At the r2SCAN+rVV10 level, Cs3LiPa2Se6 (C2/m, #12) shows a formation energy of -1.6 eV atom⁻¹. At the r²SCAN level, YIrGe (Pnma, #62) shows a L* of 71, a CIELAB red-green coordinate a* of -2, a b* coordinate in CIELAB colour space of 1 and a C* value in CIELAB color space of 3. At the r2SCAN+U level, MnTa2(P2O7)3 (P21/c, #14) shows a Mn-site Vzz of 1.95 ×10²¹ V/m², an asymmetry parameter of the electric field gradient at Mn of 0.73, a magnitude of the Mn quadrupole coupling constant of 15.6 MHz, a frequency of the uppermost Mn NQR line of 4.32 MHz, a Ta-site Vzz of -4.73 ×10²¹ V/m² and an asymmetry parameter of the electric field gradient at Ta of 0.86. At the r²SCAN level, MoCrIr2 (Pmm2, #25) shows a 4d orbital population per Mo atom (occupied states) of 5.2, a mean energy of the filled molybdenum 4d states measured from the Fermi level of -3.11 eV, a 3d orbital population per Cr atom (occupied states) of 5.0, a mean energy of the filled chromium 3d states measured from the Fermi level of -2.32 eV, a 5d orbital population per Ir atom (occupied states) of 7.9 and a mean energy of the filled iridium 5d states measured from the Fermi level of -3.55 eV. At the r²SCAN level, Ta2NbIn (P4/mmm, #123) shows an imaginary part of the dielectric constant due to interband transitions at 0.5 eV of 34, an imaginary part of the dielectric constant due to interband transitions at 0.75 eV of 28, an imaginary part of the dielectric constant due to interband transitions at 1 eV of 29, an imaginary part of the dielectric constant due to interband transitions at 1.25 eV of 32, an imaginary part of the dielectric constant due to interband transitions at 1.5 eV of 32 and an imaginary part of the dielectric constant due to interband transitions at 2 eV of 24. According to r²SCAN, CaCrO4·H2O (Pbca, #61) has a m*_DOS (electrons) of 14 m_0, an effective density of states in the conduction band at 300 K of 1.3e+21 cm^-3, an energy separation to the next conduction band of 0.00 eV, a hole mass of 12 m_0, a hole density-of-states effective mass of 10 m_0 and a VB effective density of states at 300 K of 8.5e+20 cm^-3. At the r2SCAN+U level, PrCu3Fe4O12 (Im-3, #204) shows a compression modulus of 208 GPa. At the r²SCAN level, Ba2CuPuO6 (I4/m, #87) shows a spacing between the uppermost valence band and the next one of like spin of 0.23 eV.